Computed values

We ran r2SCAN+rVV10 on O2* on clean W2N(001) (tetragonal, β-Mo2N prototype) (coverage 0.68 per nm², intact) (remark: the program warned about an electronic state; the surface is metastable, as it has a lower form; at best metastable, as a reacted form is lower in r2SCAN+rVV10) and found that its closest bonding distance of adsorbate O to surface W is 1.96 Å and its largest adsorption-induced change in O-O bond length is 0.266 Å.